{"formula": "freestanding (100)-oriented HfO2 thin film 4 cation layers thick, cut from the ferroelectric orthorhombic Pca2_1 phase", "case": "c as the polar axis, 2 O removed from each side per 25 Å² cell, 2 F added for every O removed", "xc": "r2SCAN on r2SCAN+rVV10 geometries", "remark": "not checked against measurements", "specific surface energy (mean of both faces, relative to the crystal and free HF and H2O at 0 K) [J m⁻²]": -1.23, "E − E_ref (ref.: bulk monoclinic P21/c with isolated HF and H2O at 0 K) [meV per cation]": -424.2, "E(parent bulk) − E(monoclinic P21/c bulk) [meV per cation]": 61.7, "reaction energy ΔEr of the pristine film with HF, releasing H2O, per O replaced by 2 F (negative if favourable) [eV]": -2.279, "absolute vacuum-level difference between the two surfaces [eV]": 0.00}
{"formula": "amorphous SiO2 with 4.1 OH/nm²", "case": "reaction O-H* + MoO2Cl2 → O-MoO2Cl* + HCl at a full inhibitor layer of 1,3-dimethylimidazol-2-ylidene (bound by IMe + H* → C5H9N2*; 0.7 per nm²), supercell area of 1.45 nm²", "xc": "HSE06-D3(BJ)//r2SCAN+rVV10", "remark": "not checked against measurements; one patch of a glass that a learned potential made; the slab has a lower form", "transition-state energy relative to the separated reactants [eV]": -0.28, "activation barrier relative to the adsorbed state [eV]": 1.27, "final-state energy with products adsorbed, relative to reactants at infinite separation [eV]": -0.43}
{"formula": "H-covered 4H-SiC(0001)", "case": "reaction SiH2Cl2(g) + H* → SiH2Cl* + HCl(g) (exchange with a surface group; the two bonds swap partners) at a surface Si atom, 0.98 nm² cell", "xc": "transition-state theory on rev-vdW-DF2//r2SCAN+rVV10", "remark": "not checked against measurements", "log10 of the reaction rate per free site in s⁻¹ from the gas at 1 Torr and 1100 °C": -7.7, "log10 of the reaction rate per free site in s⁻¹ from the gas at 1 Torr and 1350 °C": -6.0, "log10 of the reaction rate per free site in s⁻¹ from the gas at 1 Torr and 1600 °C": -4.8}
{"formula": "amorphous InGaZnO4 (a-InGaZnO4)", "case": "O atom (bonded to 2 In and 2 Zn; 2.65 Å from the defect) at interstitial H (charge -1; as a hydroxyl; nearest metals In at 2.6 Å, Zn at 2.6 Å, Ga at 2.7 Å, In at 2.7 Å and In at 2.7 Å)", "xc": "DFT-r2SCAN", "remark": "such values missed their lab check; a learned potential made the glass; metals trap two of the electrons, and in HSE06 such forms are almost never as stable as charge +1", "electric quadrupole coupling constant C_Q of the O-17 nucleus [MHz]": -2.96, "EFG tensor asymmetry": 0.86}
{"formula": "gas-phase reaction SbH2(NHMe) → SbH + MeNH2", "xc": "transition-state theory on CCSD(T)//PBE0-D3(BJ)", "remark": "not checked against measurements; the products need a change of spin", "log10 of the high-pressure-limit unimolecular rate constant k∞ in s⁻¹ at 200 °C": -6.4, "log10 of the high-pressure-limit unimolecular rate constant k∞ in s⁻¹ at 300 °C": -2.9, "log10 of the high-pressure-limit unimolecular rate constant k∞ in s⁻¹ at 400 °C": -0.5}
{"formula": "Lu-substituted Pbca ZrO2 (antipolar orthorhombic), Lu/(all cations) = 12.5%, compensating O vacancy site fraction = 3.12%", "case": "0 GPa, Zr28Lu4O62 quasirandom supercell, single configuration", "xc": "DFT-r2SCAN", "remark": "not checked against measurements", "smallest of the three pseudocubic lattice parameters [angstrom]": 5.092, "length of the middle pseudocubic axis [angstrom]": 5.137, "longest cell edge in the pseudocubic setting [angstrom]": 5.262}
{"formula": "clean (100) surface of germanium with p(2×2) ordering of buckled dimers", "case": "C atom (bonded to 3 H and Si; one of 3 alike) of intact adsorbed SiMe3(NMe2), surface coverage 0.78 nm⁻²", "xc": "r2SCAN on r2SCAN+rVV10 geometries", "ground-state Bader charge of C [e]": -0.73, "Bader charge on core-ionised C, counting the hole's positive charge [e]": -1.42, "screening electrons gained by the adsorbate with the core hole (Bader count, which overstates charge transfer)": 0.14, "spread of initial-state C 1s binding-energy shifts over like sites (maximum minus minimum) [eV]": 0.17}
{"formula": "bare NiAl(110)", "case": "surface Ni atom (bonded to 6 Al and 4 Ni, and to Ga of the adsorbate; 0.2 Å below the adsorbate-free surface's top heavy atom) beside reacted GaCl3 (split into Cl2Ga (on Al and Ni) and Cl (on Al and Ni)), coverage 1.08 per nm²", "xc": "r2SCAN ΔSCF on r2SCAN+rVV10 geometries", "remark": "its lab check passed, but had no case like this; other products may be lower", "binding energy of the Ni 2p3/2 photoemission line (zero at the Fermi level, calibrated using one measured line) [eV]": 853.15, "Ni 2p3/2 relative binding energy (substrate line set to zero) [eV]": 0.27, "initial-state Ni 2p3/2 chemical shift referenced to the substrate signal [eV]": 0.23, "final-state contribution to the Ni 2p3/2 core-level shift relative to the substrate peak [eV]": 0.04}